Simulation summary

KPb<sub>2</sub>PuBr<sub>8</sub> (P2/m, No. 10) by r²SCAN+rVV10 shifted to the HSE06 gap => lowest photon energy with direct absorption coefficient α<sub>dir</sub> ≥ 1 μm⁻¹ 4.62 eV, computed absorption edge offset above E<sub>g</sub> 1.35 eV, lowest photon energy with direct absorption coefficient α<sub>dir</sub> ≥ 10 μm⁻¹ 5.69 eV, α at 589 nm (direct transitions only) 0.00 per μm, ideal PCE at 0.5 μm absorber thickness (direct transitions only) 0.1 %
C<sub>10</sub>H<sub>20</sub>MgO<sub>12</sub> (P-1, No. 2) by r²SCAN+rVV10 => electron mass 9° off the [1−10] direction 1.1 m₀, electron mass 20° off the [110] direction 2.7 m₀